Calculations on LiMgPtSb (space group #216) with DFT-r2SCAN yield a mean Bader charge (Li) of 0.86 e, a mean Bader charge (Mg) of 1.61 e, a mean Bader charge (Pt) of -1.96 e and a mean Bader charge (Sb) of -0.52 e.
With DFT-r2SCAN, we obtain for Y2Ge5 (space group #59) a mean Bader charge (Y) of 1.63 e and a mean Bader charge (Ge) of -0.65 e.
Calculations on Sc4AlN3 (space group #194) with DFT-r2SCAN yield a mean Bader charge (Sc) of 1.73 e, a mean Bader charge (Al) of -1.15 e and a mean Bader charge (N) of -1.92 e.
Calculations on Sr2Pd2ZnAl (space group #72) with DFT-r2SCAN yield a mean Bader charge (Sr) of 1.29 e, a mean Bader charge (Pd) of -2.05 e, a mean Bader charge (Zn) of 0.07 e and a mean Bader charge (Al) of 1.45 e.